Rh2PdZn9 in P4/mmm was studied in HSE06 hybrid DFT, where its average DOS within approximately ±0.4 eV of the Fermi level equals 0.313 states/eV per atom.

Within DFT (PBEsol), InAl5 in P4/mmm is found to have a lowest ω_opt(Γ) (< 0 if imaginary) of 35.42 cm⁻¹.

ordered ZnTe0.5Se0.5 in P4mm was studied in optB88-vdW, where its Voigt–Reuss–Hill shear modulus equals 14.16 GPa, its Young's modulus (Voigt–Reuss–Hill average) equals 35.15 GPa and its ν (Hill average) equals 0.241.

Within LDA+U, B incorporated on the Fe sublattice in rhombohedral BFO (on 1 of 8 sublattice sites) is found to have a calculated largest gap near EF of 2.072 eV and a calculated E_LUMO − E_HOMO of 2.072 eV.

Within DFT-LDA, a (100) thin film of K2NaNbSe4 (thickness t ≈ 12 Å (ordered-cell indices)) is found to have an E_vac − E_VBM of 5.78 eV.

Within HSE06 hybrid DFT, the (100) surface of RbKCaH4 in I4mm (8.8 Å film) is found to have an electron affinity of 0.68 eV.

O incorporated on the N sublattice in ε-trinickel nitride (on 1 of 6 sublattice sites) was studied in SOGGA, where its average DOS within approximately ±0.4 eV of the Fermi level equals 0.723 states/eV per atom.

The (110) surface of K3BP2 in C2/c (18.5 Å film) was studied in HISS, where its electron affinity equals 1.17 eV.

Within r2SCAN+SOC, C substituting for N (next to 3 Ta and 3 Ti) in Ti2TaW2N5 in P3m1 (1 in 20) (remark: doubtful: it includes the strain energy of another functional's geometry) is found to have a substitutional energy of 1.90 eV.

The (110) surface of YSc8 in I4/mmm (20.7-Å-thick slab) was studied in DFT (PBEsol), where its E_vac − EF equals 2.89 eV.

Cu2SnTe3 in Cc was studied in SevenNet-0 (machine-learned potential), where its formation energy from the elements equals -0.17 eV per atom. As measured, Cu2SnTe3 (phase not stated) has a formation enthalpy of -118.7 kJ/mol (298 K, EMF).

Within r2SCAN meta-GGA, the (100) surface of Nb2TiVO8 in Cmmm (9.9-Å-thick slab) is found to have an average DOS within approximately ±0.2 eV of the Fermi level of 0.267 states/eV per atom, a spin polarization near the Fermi level of 88.93 % and a largest on-site spin moment of 2.013 Bohr magnetons.

Within DFT (PBEsol), YRhPO in P4/nmm is found to have a lowest ω_opt(Γ) (< 0 if imaginary) of 63.73 cm⁻¹.

Sb incorporated on the Te sublattice (site 2 of 2) in Cd3Zn3S4Te2 in P3m1 (on 1 of 8 sublattice sites) was studied in rMS-RPBEl (remark: doubtful: the moment doesn't fit the electron count, so bands are partly filled on this k-mesh), where its cell spin magnetic moment equals 0.556 Bohr magnetons and its largest on-site spin moment equals 0.120 Bohr magnetons.

A neutral Ag-site vacancy in Nb4AgSnC2 in P-6m2 (32 atoms per supercell) was studied in HSE06 hybrid DFT, where its average DOS within approximately ±0.4 eV of the Fermi level equals 0.436 states/eV per atom.

Within vdW-DF-cx, BaMo2WSe3 in P21/m (remark: doubtful: it includes the strain energy of another functional's geometry) is found to have a formation energy from the elements of -0.81 eV per atom.

The (001) surface of IrNi2 in I4/mmm (10.3 Å film) was studied in HSE12, where its calculated bandgap energy equals 0.00 eV.

The (100) surface of Ca2MgPt2 in Immm (8.6 Å film) was studied in r2SCAN meta-GGA, where its E_vac − EF equals 3.19 eV.

Bi incorporated on the Cd sublattice in K2CaCdSb2 in P-4m2 (on 1 of 4 sublattice sites) was studied in PET-OMat-S (machine-learned potential), where its substitutional energy equals 0.92 eV.

A neutral La-site vacancy in LaAg5 in F-43m (La-rich environment, 24 atoms per supercell) was studied in OFR2 (remark: doubtful: it includes the strain energy of another functional's geometry), where its formation enthalpy equals 3.28 eV.

La3Pd2CuAl3 in P-62m was studied in r2SCAN meta-GGA, where its mean atomic volume equals 21.8 Å³/atom.

Within HSE06 hybrid DFT, HgAlGaSe2Te2 in C2 is found to have a calculated bandgap energy of 1.82 eV.

Within SevenNet-0 (machine-learned potential), Cs2SnHg2Te4 in C2/m is found to have a formation energy from the elements of -0.59 eV per atom.

Within r2SCAN+rVV10, Bi substituting for Ru in Ba3CaRu2O9 in P63/mmc (1 in 4) (remark: not the ground state; doubtful: it includes the strain energy of another functional's geometry) is found to have a substitutional energy of 1.09 eV.